the reaction MoHCp2* → MoH(Cp)* + (Cp)* on Si-terminated hexagonal MoSi2(10-11) by r2SCAN+rVV10//rev-vdW-DF2 (remark: the same calculation in rev-vdW-DF2 missed its lab check; the surface itself rearranges; a stray imaginary mode, so a lower structure may lie near; no saddle was found on the path) -> forward barrier on the proposed reaction coordinate, measured from the adsorbed reactant 0.18 eV
decomposition of adsorbed Mo(PF$_{2}$)(PF$_{3}$)$_{3}$ to adsorbed Mo(PF$_{2}$)(PF$_{3}$)$_{2}$ and adsorbed PF$_{3}$ on the Mo(110) surface by optB88-vdW//rev-vdW-DF2 (remark: the same calculation in rev-vdW-DF2 missed its lab check; no saddle, as the path falls straight to the products) -> forward barrier on the proposed reaction coordinate, measured from the adsorbed reactant 0.23 eV
surface step SiH$_{2}$OC(CF$_{3}$)(CHC(CF$_{3}$)(O))* → SiHOC(CF$_{3}$)(CHC(CF$_{3}$)(O))* + H* on the Ir(111) surface by RPBE//rev-vdW-DF2 (remark: a pose with a barely broken bond is lower; no saddle was found on the path) -> forward barrier on the proposed reaction coordinate, measured from the adsorbed reactant 0.00 eV
the reaction Mo(CO)2* → Mo(CO)* + CO* on Si-terminated Mo3Si(110) by optB88-vdW//rev-vdW-DF2 (remark: the same calculation in rev-vdW-DF2 missed its lab check; no saddle, as the path falls straight to the products) -> forward barrier on the proposed reaction coordinate, measured from the adsorbed reactant 0.44 eV
reaction Rh(MeCp)(chd)* → Rh(chd)* + (MeCp)* on Rh(211), chd: 1,3-cyclohexadiene by optB88-vdW//rev-vdW-DF2 (remark: the same calculation in rev-vdW-DF2 missed its lab check; no saddle, as the path falls straight to the products) -> forward barrier on the proposed reaction coordinate, measured from the adsorbed reactant 0.12 eV, top of the proposed energy profile, with the gas-phase reactant as the zero of energy -2.95 eV
reaction Ni(dmap)* → Ni* + dmap* on Si-terminated NiSi2(111), dmap: 1-dimethylamino-2-propoxide by rev-vdW-DF2 (remark: this method missed its lab check; no saddle was found on the path) -> forward barrier on the proposed reaction coordinate, measured from the adsorbed reactant 0.58 eV
reaction AlH3(N(CH3)3)* → AlH3* + N(CH3)3* on Al-terminated θ-CuAl2(001) precovered with 8.2 Cl per nm², supercell area of 1.46 nm² by RPBE//rev-vdW-DF2 (remark: the surface itself rearranges; no saddle, and the path may rise further) -> forward barrier on the proposed reaction coordinate, measured from the adsorbed reactant 0.81 eV
reaction Ta(N(CH3)2)5* → Ta(N(CH3)2)4* + N(CH3)2* on N-terminated ε-TaN(10-11) by r2SCAN+rVV10//rev-vdW-DF2 (remark: the same calculation in rev-vdW-DF2 missed its lab check; no saddle, as the path falls straight to the products) -> forward barrier on the proposed reaction coordinate, measured from the adsorbed reactant 0.00 eV, top of the proposed energy profile, with the gas-phase reactant as the zero of energy -3.18 eV
the reaction Al(CH3CH(CH2)CH3)(Cp)* → Al(Cp)* + CH3CH(CH2)CH3* on Al/Ir-terminated IrAl(110) by r2SCAN+rVV10//rev-vdW-DF2 (remark: the same calculation in rev-vdW-DF2 missed its lab check; no saddle, as the path falls straight to the products) -> forward barrier on the proposed reaction coordinate, measured from the adsorbed reactant 1.39 eV
elementary step SiH$_{2}$Cl$_{2}$* + * → SiHCl$_{2}$* + H* on C54-TiSi$_{2}$(111) with Si termination by rev-vdW-DF2 (remark: this method missed its lab check; no saddle, as the path falls straight to the products; the top lies below the separated reactants or products) -> forward barrier on the proposed reaction coordinate, measured from the adsorbed reactant -0.06 eV, top of the proposed energy profile, with the gas-phase reactant as the zero of energy -0.53 eV
dissociation of adsorbed Al(CH$_{3}$)$_{2}$Cl$_{2}$ into adsorbed Al(CH$_{3}$)$_{2}$Cl and an adsorbed Cl atom on Al-terminated γ-TiAl(110) by optB88-vdW//rev-vdW-DF2 (remark: the same calculation in rev-vdW-DF2 missed its lab check; no saddle was found on the path) -> forward barrier on the proposed reaction coordinate, measured from the adsorbed reactant 0.64 eV
the reaction SiI2CH2CHCH2* → CH2CHCH2* + SiI2* on Ni/Si-terminated NiSi(111) by optB88-vdW//rev-vdW-DF2 (remark: the same calculation in rev-vdW-DF2 missed its lab check; no saddle was found on the path) -> forward barrier on the proposed reaction coordinate, measured from the adsorbed reactant 1.33 eV
chlorine transfer from adsorbed SiClI$_{3}$ to the Si-terminated TiSi(210) surface (b < c < a setting) to form adsorbed SiI$_{3}$ by r2SCAN+rVV10//rev-vdW-DF2 (remark: the same calculation in rev-vdW-DF2 missed its lab check; an adsorbate has partly split; an earlier saddle may be higher; it probably has a faster way to split; no saddle was found on the path) -> forward barrier on the proposed reaction coordinate, measured from the adsorbed reactant 0.19 eV
reaction W((CH3)3CN)* → W* + (CH3)3CN* on Si-terminated tetragonal WSi2(112) by optB88-vdW//rev-vdW-DF2 (remark: the same calculation in rev-vdW-DF2 missed its lab check; no saddle was found on the path) -> forward barrier on the proposed reaction coordinate, measured from the adsorbed reactant 1.33 eV
the reaction MoO(OH)Cl2* → MoOCl2* + OH* on Si-terminated Mo5Si3(110) by rev-vdW-DF2 (remark: this method missed its lab check; a bond is so stretched that an adsorbate may be little more than its pieces; the barrier may be far too high, as the path may not begin at the reactant's lowest pose; no saddle, as the path falls straight to the products) -> forward barrier on the proposed reaction coordinate, measured from the adsorbed reactant 0.45 eV
HCO(ads) → CO(ads) + H(ads) on the Ru(0001) surface by rev-vdW-DF2 (remark: this method missed its lab check; no saddle, as the path falls straight to the products) -> forward barrier on the proposed reaction coordinate, measured from the adsorbed reactant 0.03 eV